Q: What does r2SCAN give for Mg substituting for Ga at the Pt(001)/GaAs(001) interface (at a coverage of 0.78 × 10¹⁴ atoms cm⁻²) (remark: the reference site may not be converged; an idealized interface; this method failed its lab check on Si and Ge)?
A: The segregation energy E_seg from the GaAs interior is -0.54 eV.

Task: estimate the r2SCAN result for O interstitial at the TiGe2(010)/Ge(001) interface (at a coverage of 1.24 × 10¹⁴ atoms cm⁻²) (remark: another sort of site lies lower; the contact is strongly strained; an idealized interface; this method failed its lab check).
Answer: interface segregation energy E_seg with respect to bulk Ge -2.18 eV, segregation energy E_seg from the TiGe2 interior -1.91 eV and E(impurity in TiGe2) − E(impurity in Ge) -0.27 eV

Q: What does r2SCAN give for Sb in place of Si at the interface of TiSi(101) on Si(001) (0.84×10¹⁴ per cm²) (remark: a nearly equal site gives another shift; an idealized interface; this method failed its lab check)?
A: The interface segregation energy E_seg with respect to bulk Si is -0.77 eV, the segregation energy E_seg from the TiSi interior is -1.43 eV and the n-type SBH modulation by the interfacial dopant, relative to the undoped contact is -0.17 eV.

Q: What does r2SCAN give for boron impurity on the Si site at a rough Si(001)/SiO2 interface (at a coverage of 1.69 × 10¹⁴ atoms cm⁻²) (remark: a nearly equal site gives another shift; an idealized interface; this method failed its lab check)?
A: The interface segregation energy E_seg with respect to bulk Si is -0.02 eV.

Task: estimate the HSE06 result for aluminum replacing silicon at the interface of TiN(111) with 4H-SiC(0001) (at a coverage of 3.05 × 10¹⁴ atoms cm⁻²) (remark: the reference site may not be converged; an idealized interface; the same calculation in r2SCAN failed its lab check on Si and Ge).
Answer: interface segregation energy relative to bulk 4H-SiC -0.82 eV

Task: estimate the HSE06 result for sevenfold CoSi2(001)/Si(001) interface with Al substituted for Si (at a coverage of 1.69 × 10¹⁴ atoms cm⁻²) (remark: another sort of site lies lower; the contact is strongly strained; an idealized interface; the same calculation in r2SCAN failed its lab check).
Answer: interface segregation energy E_seg with respect to bulk Si -1.34 eV, segregation energy E_seg from the CoSi2 interior -0.23 eV and E(impurity in CoSi2) − E(impurity in Si) -1.11 eV

Task: estimate the r2SCAN result for ZrB2(0001)/GaN(0001) interface with C substituted for N (at a coverage of 2.85 × 10¹⁴ atoms cm⁻²) (remark: the reference site may not be converged; a lone dopant may differ; an idealized interface; this method failed its lab check on Si and Ge).
Answer: segregation energy E_seg from the GaN interior -1.06 eV

Q: What does HSE06 give for substitutional Tl on Ge or Si sites at the Si/Si0.75Ge0.25(001) heterointerface (at a coverage of 1.66 × 10¹⁴ atoms cm⁻²) (remark: the alloy is an ordered stand-in)?
A: The segregation energy E_seg from the Si0.75Ge0.25 interior is -0.03 eV, the interface segregation energy E_seg with respect to bulk Si is -0.19 eV and the dopant energy in bulk Si relative to bulk Si0.75Ge0.25 is 0.16 eV.